First-principles data

Crystal; Method; N-H distance (new bond, second product) [Å]; N–H Mayer bond order in the second product (new bond); Hirshfeld partial charge q(N) in the second product [e]
the gas-phase abstraction B(CH3)3 + NH2 → B(CH2)(CH3)2 + NH3; ωB97X-D3(BJ); 1.01; 1.00; -0.33